{"formula": "diffusion of the pair of substitutional P and a vacancy on Cu sites along the Σ5 (310)[001] symmetric tilt grain boundary in θ-CuAl2", "xc": "RPBE", "remark": "not checked against measurements; a lower path may exist", "migration barrier Em, [001] direction [eV]": 1.02}
{"formula": "4H-silicon carbide", "sg": "No. 186", "case": "Sc–Sc complex (Sc_Si–Sc_Si), 4H polytype, charge -1, spin 1/2, on the quasi-cubic site of Si and the quasi-cubic site of Si, about C1 symmetry, nucleus: Sc with 4 C at 2.09 to 2.13 Å, part of the defect, 2.12 Å from the atom with the most spin", "xc": "DD-PBE0 on HSE06 geometries", "remark": "transition-metal guests' couplings missed their lab check", "isotropic ⁴⁵Sc hyperfine coupling constant A_iso [MHz]": 10.6, "axial anisotropic part b of the scandium-45 hyperfine tensor (A∥ = a + 2b) [MHz]": 13.0}
{"formula": "O vacancy filled by one H in amorphous Al-Sn-Zn oxide, Al:Sn:Zn atomic ratio 1:2:4", "case": "EF at the CBM, chemical potentials referenced to ½O2 and ½H2", "xc": "r2SCAN", "remark": "a learned potential made the glass; not checked against measurements", "standard deviation of the formation energy over sites, charge state +1 [eV]": 0.20}
{"formula": "clean Si(111)-2×2 adatom surface", "case": "reaction H2S(g) → SH* + H* (dissociative adsorption; SH goes to the Si adatom and H to the Si rest atom) at an adatom and the nearest rest atom (bare Si and bare Si), 1.54 nm² surface cell", "xc": "r2SCAN+rVV10", "remark": "this method missed its lab check on barriers", "activation energy from the adsorbed state [eV]": 0.01, "ETS relative to separated reactants [eV]": -0.37, "reverse barrier [eV]": 1.96}
{"formula": "monoclinic HfO2(-111) bearing 2.3 terminal OH and 2.3 bridging OH per nm² (hydroxylated)", "case": "reaction O-H* + SiH(NMe2)3 → O-SiH(NMe2)2* + HNMe2 (first ligand exchange), 1.31 nm² supercell", "xc": "rev-vdW-DF2//r2SCAN+rVV10", "remark": "r2SCAN+rVV10 missed its lab check on barriers; a higher saddle may lie on the way; other bonds change too; the by-product is still bonded", "reverse barrier height measured from the adsorbed product state [eV]": 0.15}
{"formula": "amorphous In-Ga-Zn oxide (In:Ga:Zn = 2:1:2)", "case": "O atom (bonded to 3 In and 1 Zn; 3.07 Å from the defect) at an O vacancy (charge +2; the missing O was bonded to 2 In and 1 Zn; nearest metals In at 2.2 Å, In at 2.3 Å, Zn at 2.5 Å, Zn at 2.9 Å and Ga at 3.5 Å)", "xc": "LAK on r2SCAN geometries", "remark": "such values missed their lab check; a learned potential made the glass", "C_Q(¹⁷O) [MHz]": -1.14}
{"formula": "amorphous GaZnO_x (Ga/Zn = 1/1)", "case": "Zn atom (bonded to 4 O; 3.10 Å from the defect) at interstitial H (charge -1; as H on metal; nearest metals Zn at 1.6 Å, Ga at 2.1 Å, Ga at 2.4 Å, Zn at 3.0 Å and Zn at 3.1 Å)", "xc": "HSE06 on r2SCAN geometries", "remark": "such values missed their lab check; a learned potential made the glass; usually not the lowest form at this charge", "C_Q(⁶⁷Zn) [MHz]": 33.0}
{"formula": "In2O3 in the amorphous state", "case": "O atom (bonded to 4 In; 3.88 Å from the defect) at interstitial H (charge +1; as a hydroxyl; nearest metals In at 2.5 Å, In at 2.6 Å, In at 2.7 Å, In at 2.8 Å and In at 2.9 Å)", "xc": "r2SCAN", "remark": "not checked against measurements; a learned potential made the glass; without the cell's charged background, about 0.2 eV higher per unit of positive charge; with the core hole its sign may differ", "O 1s binding energy shift without final-state effects, relative to the O average in the defect-free film [eV]": 0.35, "defect-induced initial-state shift in the O 1s binding energy of the same atom [eV]": 0.09}
{"formula": "amorphous 3:2:1 indium-gallium-zinc oxide", "case": "O atom (bonded to 4 In; 3.00 Å from the defect) at an O vacancy (charge +2; the missing O was bonded to 3 In and 1 Ga; nearest metals In at 2.3 Å, In at 2.4 Å, Ga at 2.4 Å, In at 2.5 Å and Ga at 3.7 Å)", "xc": "r2SCAN", "remark": "not checked against measurements; a learned potential made the glass; without the cell's charged background, about 0.2 eV higher per unit of positive charge; with the core hole its sign may differ", "O 1s binding energy shift without final-state effects, relative to the O average in the defect-free film [eV]": 0.31, "defect-induced initial-state shift in the O 1s binding energy of the same atom [eV]": 0.37}
{"formula": "reaction MoO2(acac)2* → MoO2(acac)* + acac* on Mo(110) precovered with 24.0 B per nm²", "case": "1.75 nm² cell, acac: acetylacetonate", "xc": "harmonic transition-state theory on r2SCAN+rVV10//rev-vdW-DF2", "remark": "the same calculation in rev-vdW-DF2 missed its lab check on clean surfaces' barriers; a ligand has nearly left the adsorbed molecule; the search may have missed a lower arrangement of the layer; the saddle is mainly another motion than the bond's breaking; may be too fast, as any rise to the separated fragments isn't counted", "decadic logarithm of the forward rate coefficient in s⁻¹ at 200 °C": 0.6, "decadic logarithm of the forward rate coefficient in s⁻¹ at 300 °C": 2.8, "decadic logarithm of the forward rate coefficient in s⁻¹ at 400 °C": 4.4}
{"formula": "protonolysis reaction SiH2INH2(g) + NH3(g) → SiH2(NH2)2(g) + HI(g)", "xc": "PW6B95-D3(BJ)//ωB97X-D3(BJ)", "remark": "the same calculation in ωB97M-V missed its lab check on activation energies; a lower saddle may exist", "H(TS) − ΣH(isolated starting reactants) at 298 K for step 2 of 2 on the singlet path [kJ mol⁻¹]": 8.4}
{"formula": "NHNH* dissociation to 2 NH* on Rh(100)", "xc": "harmonic transition-state theory on rev-vdW-DF2", "remark": "this method missed its lab check on barriers", "decadic logarithm of the forward rate coefficient in s⁻¹ at 200 °C": 5.3, "decadic logarithm of the forward rate coefficient in s⁻¹ at 300 °C": 6.8, "decadic logarithm of the forward rate coefficient in s⁻¹ at 400 °C": 7.8, "log10 of the backward rate constant in site⁻¹ s⁻¹ at 300 °C and unit coverages": -3.6, "log10 γ at 300 °C, γ = reaction probability per gas-surface collision": 0.0}
{"formula": "amorphous 1:2:1 indium-gallium-zinc oxide", "case": "O atom (bonded to 1 In, 2 Ga and 1 Zn; 2.84 Å from the defect) at an O vacancy holding one H (charge -1; as H on metal; the missing O was bonded to 1 In, 1 Ga and 1 Zn; nearest metals In at 1.6 Å, Zn at 1.9 Å, Ga at 2.1 Å, Ga at 3.1 Å and Ga at 3.3 Å)", "xc": "LAK on r2SCAN geometries", "remark": "such values missed their lab check; a learned potential made the glass; it may ionize in a larger cell; metals trap two of the electrons, and in HSE06 such forms are almost never as stable as charge +1; includes a lasting rearrangement of the glass", "C_Q(¹⁷O) [MHz]": 2.27}
{"formula": "O-covered Ir(111) (0.25 ML, fcc sites, 2×2)", "case": "C atom (in C2H6ClSi; bonded to 3 H and Si; one of 2 alike) of reacted SiMe2Cl2 (split into C2H6ClSi (on Ir and O) and Cl (on Ir)), adsorbed at an areal density of 0.98/nm²", "xc": "PBEsol ΔSCF on r2SCAN+rVV10 geometries", "remark": "its lab check passed, but had no case like this; other products may be lower", "C 1s binding energy (referenced to the Fermi level, calibrated to one measured line) [eV]": 283.66}
{"formula": "Rh2Si", "sg": "No. 62", "case": "Co2Si-type, b < a < c, uniaxial tension along [010], all other stress components relaxed", "xc": "r2SCAN", "remark": "past the first instability in r2SCAN", "stiffness of the softest long-wavelength acoustic mode at a tensile strain of 12.5% [GPa]": 7.7, "stiffness of the softest long-wavelength acoustic mode at a tensile strain of 15% [GPa]": -31.2, "stiffness of the softest long-wavelength acoustic mode at a tensile strain of 17.5% [GPa]": -133.6}
{"formula": "conversion of adsorbed H2O to adsorbed OH plus adsorbed hydrogen on Ru(0001) covered beforehand by 1.3 DMBD per nm²", "case": "1.59 nm² cell, dmbd: 2,3-dimethylbutadiene", "xc": "harmonic transition-state theory on rev-vdW-DF2", "remark": "this method missed its lab check on clean surfaces' barriers; any barrier to entering the layer is left out", "log10 of the reactive sticking coefficient at 300 °C, neglecting site blocking by the layer": -2.3}
{"formula": "pristine Pt(111)", "case": "O atom (bonded to H and C) of intact adsorbed HCOOH, adsorbed at an areal density of 0.94/nm²", "xc": "PBEsol ΔSCF on r2SCAN+rVV10 geometries", "remark": "not checked against measurements", "O 1s BE shift (adsorbate-free surface WF added, ref. O bound to H and C in HCOOH gas) [eV]": -1.96}
{"formula": "Si0.5Ge0.5(100)-(2×1), with one H on each dimer atom", "case": "band of the skeletal bend at N bonded to two C and Hf (mixed with the skeletal bend at Hf bonded to three N and Si; 3 modes per cell) at the reacting site after the step Si-H* + Hf(NEtMe)4 → Si-Hf(NEtMe)3* + HNEtMe, 1.2 nm² cell", "xc": "rev-vdW-DF2", "remark": "one random arrangement of the alloy; the product may have lower forms", "harmonic freq. (intensity-weighted avg.) [cm^-1]": 413}
{"formula": "interstitial H near SiO2 on Si-strained Si0.75Ge0.25(110)", "case": "in Si0.75Ge0.25, 0.2 Å from interface 1, bonds to 1 Si in charge state +1, to 1 Si in charge state -1", "xc": "HSE06", "remark": "one site in one model; shallow levels aren't counted; its rebonding leaves an atom further out short of a bond; its depth differs with its charge", "thermodynamically stable charge state for EF at the Si0.75Ge0.25 valence band maximum [e]": 1, "stable charge state for the Fermi level at the Si0.75Ge0.25 conduction band minimum [e]": -1}
{"formula": "Ga vacancy near the interface between HfO2 and GaN(0001)", "case": "GaN side of interface 1, the Ga-face (0001) of GaN facing HfO2, 6.1 Å in, 4 N neighbours", "xc": "HSE06", "remark": "one site in one model; the defect moves or rebonds away from this site; this method missed its lab check; includes rebonding", "mass-weighted distortion ΔQ (+3/0) [amu^½ Å]": 13.0}
{"formula": "α-cristobalite SiO2(101) with single silanols (one OH per surface Si) at 4.9 per nm²", "case": "reaction O-Co(iPr-amd)* + HCOOH → O-Co(O2CH)* + HiPr-amd (co-reactant's ligand exchange; following O-H* + Co(iPr-amd)2 → O-Co(iPr-amd)* + HiPr-amd; the grafted Co is bonded to one O and one OH of the surface; iPr-amd = N,N'-diisopropylacetamidinato), 1.63 nm² surface cell", "xc": "HSE06-D3(BJ)//r2SCAN+rVV10", "remark": "not checked against measurements; the reference surface isn't in its lowest form; the reference surface relaxed to a lower form", "adsorption energy of the reactant before it reacts (negative values mean binding) [eV]": -0.71, "E_rxn (separated products vs. separated reactants) [eV]": 0.30, "energy change from the separated reactants to the separated products, at the energetically preferred site found [eV]": 0.06, "energy of the adsorbed products relative to the separated reactants, before desorption [eV]": -1.36, "desorption energy of the gaseous product [eV]": 1.65}
{"formula": "gas-phase reaction Pt(CO)2(pyridine) + e⁻ → Pt(CO)2⁻ + pyridine⁺ + e⁻", "case": "py: pyridine", "xc": "B2GP-PLYP-D3(BJ)//ωB97X-D3(BJ)", "remark": "not checked against measurements", "thermodynamic threshold (T = 0 K) [eV]": 8.97}
{"formula": "gaseous Sn(tBu)(NMe2)", "case": "name: (tert-butyl)(dimethylamido)tin", "xc": "binary-encounter-Bethe (BEB) theory on G0W0 levels//ωB97X-D3(BJ)", "remark": "not checked against measurements", "position of the maximum in the electron ionisation cross-section [eV]": 68}
{"formula": "a-In-Ta-O (In:Ta = 5:1) containing an H_i defect", "case": "average over sites, Fermi energy at the conduction band bottom, with respect to ½H2", "xc": "DD-PBE0", "remark": "a learned potential made the glass; not checked against measurements; single trapped electrons weren't searched, and may be lower in hybrids; some of its traps are shallow in r2SCAN, and may ionise in a larger cell", "defect formation energy, q = -1 [eV]": 0.14}
{"formula": "m-zirconium dioxide", "case": "vacancy–Cl complex (V_O–Cl_O), O site (3 × Zr, 2.05–2.16 Å), q = -1", "xc": "r2SCAN", "remark": "such values missed their lab check", "O 1s binding energy shift relative to defect-free bulk in the initial-state approximation (single atom 2.5 Å from the defect centre) [eV]": 0.09, "O 1s binding energy shift relative to defect-free bulk in the initial-state approximation (single atom 2.7 Å from the defect centre) [eV]": -0.07, "O 1s binding energy shift from the defect-free crystal in the initial-state approximation, for one atom 2.8 Å from the defect centre (lower value of 2 site types at this distance) [eV]": -0.16, "initial-state chemical shift of the oxygen 1s binding energy, referenced to the perfect lattice, for the atom with the higher value of 2 distinct kinds lying 2.8 Å from the centre of the defect [eV]": -0.08, "O 1s binding energy shift from the defect-free crystal in the initial-state approximation, for one atom 3.1 Å from the defect centre (lower value of 2 site types at this distance) [eV]": -0.29, "initial-state chemical shift of the oxygen 1s binding energy, referenced to the perfect lattice, for the atom with the higher value of 2 distinct kinds lying 3.1 Å from the centre of the defect [eV]": 0.05}
{"formula": "trinickel silicide", "sg": "No. 221", "case": "vacancy-assisted Cu migration, replacing nickel, with a nickel-site vacancy as its partner", "xc": "optB86b-vdW on r2SCAN geometries", "remark": "not checked against measurements", "impurity–vacancy binding energy (positive if attractive) [eV]": 0.07}
{"formula": "wurtzite aluminum nitride", "case": "Mg–B complex (Mg_Al–B_Al), charge state 0, total spin 1/2, point group approx. Cs", "xc": "r2SCAN on HSE06 geometries", "net unpaired spin on all aluminum atoms combined [electrons]": 0.01, "net unpaired spin on all boron atoms combined [electrons]": 0.00, "net unpaired spin on all magnesium atoms combined [electrons]": 0.00, "net unpaired spin on all nitrogen atoms combined [electrons]": 1.00}
{"formula": "Ru(0001)/a-SiO2/Ru(0001) stack with 1.1 extra O atoms per nm²", "case": "O atom (bonded to 1 Si at 1.57 Å and 1 La at 2.19 Å with an angle of 148°; bonded to the added La; 3.7 Å into the amorphous SiO2 from the electrode's outer plane) at La on Si's site (2.8 Å into the amorphous SiO2 from the electrode's outer plane) in a stack", "xc": "PBEsol ΔSCF on r2SCAN geometries", "remark": "atoms' shifts narrowly missed their lab check; one small model of the interface; the shift's zero is unsure by a few tenths of an eV", "shift in the oxygen 1s core-electron binding energy from its mean between 3 and 5.5 Å from the metal in defect-free amorphous SiO2 [eV]": -1.95, "O 1s binding energy shift due to initial-state effects, taking as reference the mean line 3 to 5.5 Å from the metal in the defect-free amorphous SiO2 layer [eV]": -1.54, "O 1s final-state shift relative to the mean line of defect-free amorphous SiO2 between 3 and 5.5 Å from the metal [eV]": -0.41}
{"formula": "Ga3AlP4", "sg": "No. 215", "case": "Rh-on-Ga substitution, ordered phase of the alloy", "xc": "r2SCAN", "remark": "the spin is unsure", "number of unpaired electrons in the +2 charge state": 0.0, "number of unpaired electrons in the -2 charge state": 2, "Rh site-projected magnetic moment inside the PAW augmentation sphere, defect charge -2 [μB]": 0.92}
{"formula": "PH3 adsorbed on H-terminated Ge(110), with one H on each top Ge atom", "case": "undissociated, 0.74 molecules/nm²", "xc": "rev-vdW-DF2//r2SCAN+rVV10", "remark": "not checked against measurements", "E_ads (negative for stable adsorption) [eV]": -0.15}
{"formula": "zincite (zinc oxide)", "case": "N–Ga complex (N_O–Ga_Zn), charge +1, spin 1/2, about Cs symmetry, nucleus: O with 4 Zn at 1.97 to 1.99 Å, 3.13 Å from the atom with the most spin, mean of 2 alike", "xc": "HSE06", "¹⁷O isotropic hyperfine coupling constant [MHz]": -8.99, "anisotropic ¹⁷O hyperfine coupling constant b (A∥ = a + 2b) [MHz]": -6.55, "quadrupolar coupling constant χ of oxygen-17 [MHz]": -0.50, "η_EFG": 0.47, "site spin magnetisation (Voronoi-cell integration) [electrons]": 0.036, "local s-channel spin population (PAW-sphere projection) [electrons]": 0.002}
{"formula": "single Pt adatom on monolayer WSe2 under 3% of biaxial tension", "xc": "transition-state theory on rev-vdW-DF2 with r2SCAN+rVV10's prefactor", "remark": "the same calculation in r2SCAN+rVV10 missed its lab check on barriers", "hop frequency per pathway in the easiest direction at 25 °C [s⁻¹]": 10, "hop frequency per pathway in the easiest direction at 100 °C [s⁻¹]": 2300, "hop frequency per pathway in the easiest direction at 250 °C [s⁻¹]": 1e+06, "hop frequency per pathway in the easiest direction at 400 °C [s⁻¹]": 3.1e+07}